Simulation summary

According to r²SCAN, Gd3WB7 (Cmcm) has a second-order elastic constant C44 of 156 GPa, a second-order elastic constant C55 of 179 GPa and a second-order elastic constant C66 of 143 GPa.
According to r²SCAN, Ti4CrCo3 (P4/mmm, #123) has a second-order elastic constant C11 of 281 GPa, a second-order elastic constant C12 of 84.9 GPa, a second-order elastic constant C13 of 92.1 GPa, a second-order elastic constant C33 of 264 GPa, a second-order elastic constant C44 of 88.8 GPa and a second-order elastic constant C66 of 80.0 GPa.
At the r²SCAN level, K2Be2Si3O9 (P2_1/c, #14) shows a second-order elastic constant C11 of 133 GPa, a second-order elastic constant C12 of 46.9 GPa, a second-order elastic constant C13 of 57.6 GPa, a second-order elastic constant C22 of 150 GPa, a second-order elastic constant C23 of 37.5 GPa and a second-order elastic constant C33 of 151 GPa.
According to r²SCAN, MoPt6Au (P4/mmm) has a second-order elastic constant C11 of 338 GPa, a second-order elastic constant C12 of 218 GPa, a second-order elastic constant C13 of 214 GPa, a second-order elastic constant C33 of 323 GPa, a second-order elastic constant C44 of 93.1 GPa and a second-order elastic constant C66 of 95.8 GPa.